compound & symmetry & case & theory & remark & surface energy σ [J m-2] \\
\hline
AlGa$_2$BAs$_4$ & R3m, #160 & (11$\bar{2}$0)-oriented surface, 7.7 Å film & PBEsol & - & 0.58 \\
epsilon-Ti$_2$N & P4$_2$/mnm, #136 & (001)-oriented surface, 4.5 Å film & r2SCAN & - & 2.82 \\
Sn$_3$Au$_3$K & Pmmn, #59 & (100)-oriented surface, 4.7 Å film & vdW-DF-C09 & doubtful: it includes the strain energy of another functional's geometry & 0.76 \\
NiV$_8$ & I4/mmm, #139 & (100)-oriented surface, 4.3 Å film & HSE06 & doubtful: it includes the strain energy of another functional's geometry & 3.13 \\
PtMo & P4/mmm, #123 & (101)-oriented surface, 11.3 Å film & MEAM (force field) & - & 2.27 \\
Cu$_2$PSe$_4$ & I$\bar{4}$2m, #121 & (101)-oriented surface, 14.5 Å film & LDA & doubtful: it includes the strain energy of another functional's geometry & 0.39 \\
CuPdSr$_2$As$_2$ & P$\bar{6}$m2, #187 & (11$\bar{2}$0)-oriented surface, 4.2 Å film & LDA & doubtful: it includes the strain energy of another functional's geometry & 1.16 \\
Mg$_3$Ge$_2$ & P4$_3$2$_1$2, #96 & (101)-oriented surface, 9.9 Å film & optB86b-vdW & doubtful: it includes the strain energy of another functional's geometry & 0.78 \\
CdNa$_2$STe & P3m1, #156 & (11$\bar{2}$0)-oriented surface, 9.1 Å film & LDA & doubtful: it includes the strain energy of another functional's geometry & 0.44 \\
NiPd$_5$ & P4/mmm, #123 & (110)-oriented surface, 7.7 Å film & r2SCAN & - & 1.79 \\
chalcopyrite GaCuSe$_2$ & - & (110)-oriented surface, 7.9 Å film & PBEsol & - & 0.43 \\
NiCo$_2$VSi$_5$ & P3m1, #156 & (11$\bar{2}$0)-oriented surface, 7.5 Å film & BEEF-vdW & doubtful: it includes the strain energy of another functional's geometry & 1.89 \\